Calculated properties

r²SCAN-D4//ωB97X-D3(BJ) predicts that the gas-phase dissociative ionization e⁻ + Te(NCO)2 → Te(NCO) + NCO⁺ + 2 e⁻ (remark: not checked against measurements) has a thermochemical reaction threshold ΔE(0 K) of 14.13 eV.
PBE0-D3(BJ)//ωB97X-D3(BJ) gives the gas-phase dissociative electron attachment e⁻ + MoCl3(NCMe) → MoCl2(NCMe) + Cl⁻ (NCMe: acetonitrile) (remark: not checked against measurements) a thermochemical reaction threshold ΔE(0 K) of -0.55 eV.
B2GP-PLYP-D3(BJ)//ωB97X-D3(BJ) predicts that dissociative electron attachment to gas-phase GeOBr2 yielding GeBr2⁻ + O (remark: not checked against measurements) has a thermochemical reaction threshold ΔE(0 K) of 1.84 eV.
PBE0-D3(BJ)//ωB97X-D3(BJ) gives the gas-phase ion-pair formation e⁻ + AlMe2(nBu) → AlMe2⁻ + nBu⁺ (rearranged) + e⁻ (remark: not checked against measurements) a thermochemical reaction threshold ΔE(0 K) of 9.45 eV.
B2GP-PLYP-D3(BJ)//ωB97X-D3(BJ) predicts that the gas-phase dissociative electron attachment e⁻ + GeMe3(NHMe) → GeMe3⁻ + NHMe (remark: not checked against measurements) has a thermochemical reaction threshold ΔE(0 K) of 2.35 eV.
r²SCAN-D4//ωB97X-D3(BJ) predicts that the gas-phase dissociative electron attachment e⁻ + ZnEt(NEtMe) → Zn(NEtMe)⁻ + C2H5 (remark: not checked against measurements) has a thermochemical reaction threshold ΔE(0 K) of 1.45 eV.
r²SCAN-D4//ωB97X-D3(BJ) predicts that dissociative electron attachment to gas-phase IrH(CO)2 producing IrH(CO)⁻ and CO (remark: not checked against measurements; includes a large, rough spin-orbit shift) has a thermochemical reaction threshold ΔE(0 K) of 0.36 eV.
r²SCAN-D4//ωB97X-D3(BJ) predicts that the gas-phase ion-pair formation e⁻ + ScI → Sc⁺ + I⁻ + e⁻ (remark: not checked against measurements; a ground state's spin is unsure; an electronic state is unsure) has a thermochemical reaction threshold ΔE(0 K) of 6.68 eV.